PBEsol run on NbCuAl (I4mm) finished: lowest ω_opt(Γ) (< 0 if imaginary) = 167.2 cm⁻¹
EAM (force field) run on orthorhombic MoTi3 (Imma, orthorhombic) (remark: doubtful) finished: lowest ω_opt(Γ) (< 0 if imaginary) = 73.18 cm⁻¹
PBEsol run on rhombohedral AcCsTe2 (R-3m, rhombohedral) finished: lowest ω_opt(Γ) (< 0 if imaginary) = 48.07 cm⁻¹
r2SCAN run on tetragonal Mn2VZn (P4/mmm, tetragonal) (remark: doubtful) finished: lowest ω_opt(Γ) (< 0 if imaginary) = 169.4 cm⁻¹
PBEsol run on orthorhombic LaO6Sc2Y (Pmn2_1, orthorhombic) finished: lowest ω_opt(Γ) (< 0 if imaginary) = 94.99 cm⁻¹
EAM (force field) run on MgZrPdAg (F-43m) finished: lowest ω_opt(Γ) (< 0 if imaginary) = 125.9 cm⁻¹
PET-OMat-S (machine-learned potential) run on tetragonal B2HfNi2 (I4/mmm, tetragonal) finished: lowest ω_opt(Γ) (< 0 if imaginary) = 155.6 cm⁻¹
PET-OMat-S (machine-learned potential) run on rhombohedral InSrZn2 (R3m, rhombohedral) finished: lowest ω_opt(Γ) (< 0 if imaginary) = 77.08 cm⁻¹